First-principles data

We ran HSE on Sc₃InO [#221] and found that its DOS near EF (about ±0.2 eV) is 0.491 states/eV per atom.
We ran r²SCAN on K₂TeO₂F₄ [#87] (in the Rb₂TeO₂F₄ lattice) and found that its compression modulus is 9 GPa.
When Cu₂CrGeSe₄ [#121] (-3% (001) biaxial strain) is calculated with GGA-PBEsol, the a is 5.480 Å, the lattice constant c is 11.39 Å, the theoretical density is 5.511 g cm⁻³, the mean nearest-neighbour distance is 2.387 Å, the minimum first-shell distance around Se is 2.368 Å and the maximum first-shell Se–neighbour separation r_max is 2.480 Å.
When Al₅Ga₂P₆As [#160] (4 GPa) is calculated with HSE, the volumetric strain is -4.088 %.
We ran GGA-PBEsol on K2Ga2As3 [P21/c] and found that its conduction-band effective mass is 0.16 m_e.
We ran HISS on Co2NiAgAl4 [Pmm2] and found that its calculated Eg is 0.00 eV.
We ran MACE-MPA-0 (machine-learned potential) on FeCoNi2B4 [Pm] (-1.5% uniaxial strain along [100]) and found that its mean atomic volume is 7.8 Å³ per atom.
We ran r2SCAN+rVV10 on Ta₆InBi [#200] (remark: doubtful: it includes the strain energy of another functional's geometry) and found that its formation enthalpy is 0.13 eV/atom.